crystal & space group & case & theory & remark & result \\
\hline
triclinic Ag$_{5}$In$_{2}$Sn$_{2}$ & P$\bar{1}$, no. 2 & (010) surface, 10.2 Å film & HISS & doubtful: it includes the strain energy of another functional's geometry & surface energy σ 0.5 J/m2 \\
tetragonal LaCo$_{4}$B$_{4}$ & P4$_{2}$/n, no. 86 & (001) surface, 5.6 Å film & MS-PBEl & doubtful: it includes the strain energy of another functional's geometry & surface energy σ 2.6 J/m2 \\
W$_2$V$_2$S$_5$Te$_3$ & Pm, No. 6 & - & EV93 & - & electronic density of states near the Fermi level (within about 0.4 eV) 0.532 states/eV per atom \\
14H-PbI2 & P3m1 & sheet, 3 layers & rVV10 & - & energy of cleavage 0.3 J/m2 \\
TaV2Rh3Ni6 & C2/m & - & r2SCAN+rVV10 & - & formation energy -0.3 eV per atom \\
tetragonal Ba$_{2}$Hg & I4/mmm, no. 139 & Au$_{\mathrm{Hg}}$ defect, 1 in 9 & N12 & - & electronic density of states near the Fermi level (within about 0.4 eV) 0.995 states/eV per atom \\
monoclinic PtPd$_{2}$Te$_{4}$Se$_{2}$ & Cm, no. 8 & S$_{\mathrm{Se}}$ defect (next to 3 Pd), 1 in 6 & optB86b-vdW & doubtful: the average over energy may be far from the value at the Fermi level itself, and can even change the other way & electronic density of states near the Fermi level (within about 0.4 eV) 0.409 states/eV per atom \\
monoclinic PdAu$_{3}$Cu$_{3}$Sn$_{5}$ & Cm, no. 8 & - & GGA-PBEsol & - & electronic density of states near the Fermi level (within about 0.4 eV) 0.376 states/eV per atom \\